DFT results

Q: What does sX-LDA give for V_{O}^{0} (site 3 of 4) in monoclinic La2Be2O5 (#15) (periodic cell with 36 atoms)?
A: The theoretical largest energy gap near the Fermi level is 3.204 eV and the theoretical energy gap between occupied and unoccupied states is 2.141 eV.

Q: What does DSH+SOC give for Li3HTeO4 (P21/m)?
A: The theoretical largest energy gap near the Fermi level is 6.791 eV and the theoretical energy gap between occupied and unoccupied states is 6.791 eV.